Calculated properties

Crystal & Space group & System & Method & Remark & Maximum stable charge state, q_max [e] \\
\hline
2H-MoSe2 & P63/mmc & Br on Se's site & DD-RSH-CAM & this method missed its lab check & 1 \\